Simulation summary

Within optB88-vdW//rev-vdW-DF2, Mo(acac)3 adsorbed on Mo(110) precovered with 14.3 Zn per nm² (1.75 nm² cell, acac: acetylacetonate) (remark: the same calculation in rev-vdW-DF2 missed its lab check on clean surfaces; it binds differently on the clean surface) is found to have a coverage-induced change in adsorption energy from the clean surface (positive if weaker) of 5.60 eV.

Within RPBE//rev-vdW-DF2, CH₃OH on the (111) face of iridium precovered by N,N′-dimethylacetamidinate at 2.5 per nm² (1.61 nm² cell, Me-amd: N,N'-dimethylacetamidinate) (remark: the same calculation in rev-vdW-DF2 missed its lab check on clean surfaces; the clean surface's cell may differ in width; it binds differently on the clean surface) is found to have a coverage-induced change in adsorption energy from the clean surface (positive if weaker) of -0.15 eV.

C₂H₅ adsorbate on Ru(0001) predosed with 0.6 p-cymene per square nanometre (1.59 nm² cell, cymene: p-cymene) was studied in optB88-vdW//rev-vdW-DF2 (remark: the same calculation in rev-vdW-DF2 missed its lab check on clean surfaces; the clean surface's cell may differ in width), where its coverage-induced change in adsorption energy from the clean surface (positive if weaker) equals 0.06 eV.

CH2OH adsorbed on Rh(111) precovered with 11.9 F per nm² (1.01 nm² cell) was studied in rev-vdW-DF2 (remark: this method missed its lab check on clean surfaces; includes a transfer of charge that depends on the cell, and is probably overstated; it binds differently on the clean surface), where its coverage-induced change in adsorption energy from the clean surface (positive if weaker) equals -0.96 eV.